Calculated properties

Calculations on half-Heusler TaFeSb in F-43m (+1% biaxial strain in the (001) plane, other dimensions held) with GGA-PBEsol yield a minimum optical phonon frequency ω_min at the Γ point (imaginary modes negative) of 174.4 cm^-1, a mean high-frequency relative permittivity of 21.30 and a long-wavelength refractive index n_∞ averaged over polarisation directions of 4.615.
Calculations on ordered ZnSe0.5Te0.5 in P3m1, trigonal with GGA-PBE yield a minimum optical phonon frequency ω_min at the Γ point (imaginary modes negative) of 44.25 cm^-1.
With SevenNet-l3i5 (machine-learned potential), we obtain for NiPd in P-3m1, trigonal (remark: without LO-TO splitting) a highest optical phonon frequency at Γ of 291 cm^-1.
Calculations on K3Cu3As2 in R-3m, rhombohedral with GLLB-SC yield a m_h* (harmonic average over directions) of 0.982 mₑ.
Calculations on Ni8GeSi7 in Pm (-2% biaxial strain in the (100) plane) with GGA-PBEsol yield a DOS near E_F (about ±0.4 eV) of 0.299 states/eV per atom, an energy difference ΔE with respect to the unstrained lattice of 10.03 meV per atom and a ⟨σ_∥⟩ (tension positive) of -6.673 GPa.
With r²SCAN, we obtain for Pb3P2O8 in C2, monoclinic (remark: doubtful: it includes the strain energy of another functional's geometry) an E_form of -2.11 eV atom⁻¹. When Pb3P2O8 (C2/c) is measured, the formation enthalpy is -2594 kJ/mol, or -2.068 eV/atom (298.15 K).
With GGA-PBEsol, we obtain for 3R β-CuCNS a low-frequency dielectric constant of 5.7.
Calculations on Ru3Ir in P-6m2, hexagonal with GGA-PBE yield a DOS near E_F (about ±0.2 eV) of 0.799 states/eV per atom and a mean carrier speed at the Fermi energy of 5.827 10⁵ m/s.
Calculations on MgCd2SeTe2 in Cm, monoclinic with GGA-PBE yield a theoretical VBM–CBM gap of 0.82 eV.
With r²SCAN, we obtain for Ge2TiSnO6 in I4mm, tetragonal (external pressure of 6 GPa) a cell length a of 5.298 Å, a lattice parameter c of 8.807 Å, a D_calc of 5.479 g cm⁻³, a mean nearest-neighbour distance of 1.946 Å and a ⟨d_NN⟩ (Ti site, 6-fold coordination) of 1.974 Å.
With GGA-PBEsol, we obtain for ordered Ge0.25Si0.75 in P3m1, trigonal (external pressure of 1.5 GPa) (remark: doubtful: the gap is so narrow that the bands may be crossed or inverted) a theoretical minimum vertical band gap of 0.594 eV.
Calculations on ordered CdSe0.5Te0.5 in R3m, rhombohedral (ε_biax = +1.5% in the (0001) plane) with GGA-PBEsol yield a volume of 31.7 Å³/atom.